DFT results

1. the Σ29 (520)[001] symmetric tilt grain boundary in fluorite NiSi2: GGA-PBEsol (remark: not checked against measurements; a lower structure may exist; may depend on the cell's size) grain boundary energy 1.043 J/m²
2. clean Si(001)-(2×1) surface, reaction BH3(g) → BH2* + H* (dissociative adsorption) at the two atoms of one dimer (bare Si and bare Si), surface cell area 2.36 nm²: rev-vdW-DF2//r²SCAN+rVV10 (remark: r2SCAN+rVV10 missed its lab check on barriers) activation barrier (from the adsorbed state) 0.07 eV, transition-state energy (relative to the separated reactants) -1.88 eV, reverse barrier 0.04 eV
3. OH/H-terminated Ge(100)-(2×1) (one of each per dimer, all OH on the same side of the dimer row), band of the Ge-O stretch of OH bonded to Ge (2 modes per cell) at the reacting site before the step O-H* + Hf(NEtMe)4 → O-Hf(NEtMe)3* + HNEtMe, 1.3 nm² supercell: rev-vdW-DF2 harmonic wavenumber (intensity-weighted mean) 612 cm-1
4. wurtzite Al0.75Sc0.25N doped with 12.5% In on the cation sites, zero stress, one Al30Sc12In6N48 special quasirandom structure (SQS), single-domain: r²SCAN+rVV10 clamped-ion piezoelectric constant e33 -0.58 C/m², internal-strain part of the piezoelectric constant e33 2.61 C/m², clamped-ion elastic constant C33 376 GPa
5. beta-SiC, molybdenum dopant on a carbon site, 1E20 defects/cm3 of charge +2, Mo relaxes away from the ideal site, phonon scattering by carriers not included: HSE06 (partly with r²SCAN force constants) + T-matrix and Boltzmann transport (remark: the same calculation in r2SCAN missed its lab check on dopants that give free carriers; the defect's scattering is probably a little low; from a small supercell, whose images affect the defect strongly) mean phonon-defect scattering rate (2 THz) 1.9 ns⁻¹, mean phonon-defect scattering rate (3 THz) 57 ns⁻¹, mean phonon-defect scattering rate (4 THz) 310 ns⁻¹, mean phonon-defect scattering rate (6 THz) 180 ns⁻¹, mean phonon-defect scattering rate (8 THz) 190 ns⁻¹, mean phonon-defect scattering rate (12 THz) 150 ns⁻¹
6. reaction Ru(cod)(CO)* → Ru(cod)* + CO* on Ru(0001), cod: 1,5-cyclooctadiene: rev-vdW-DF2 (remark: this method missed its lab check; an earlier saddle may be higher) activation barrier from the adsorbed reactant 0.29 eV
7. graphite(0001), one impact of a neutral 30 eV Ar atom, incident along the normal, on a line that passes 0.70 Å from C at the top and 0.72 Å from C at the top, slab at 0 K, depths below the host's highest atom, negative above it: r²SCAN molecular dynamics (remark: one trajectory, not a mean) gain in potential energy (at 1.1 fs) -0.02 eV, gain in potential energy (at 6.5 fs) 0.31 eV, gain in potential energy (at 12 fs) 2.97 eV, gain in potential energy (at 18.1 fs) 11.81 eV, gain in potential energy (at 21.2 fs) 15.37 eV, gain in potential energy (at 38.4 fs) 19.17 eV
8. a-InGaZnO4 (cooling rate 270 K/ps), O atom (bonded to 2 In, 1 Ga and 1 Zn; 2.63 Å from the defect) at an O vacancy holding two H (charge +2; as one H on metal and a hydroxyl; the missing O was bonded to 2 In, 1 Ga and 1 Zn; nearest metals Ga at 1.7 Å, Zn at 2.2 Å, In at 2.3 Å, In at 2.3 Å and In at 3.7 Å): HSE06 on r²SCAN geometries (remark: such values missed their lab check; a learned potential made the glass) quadrupole coupling C_Q of ¹⁷O 0.86 MHz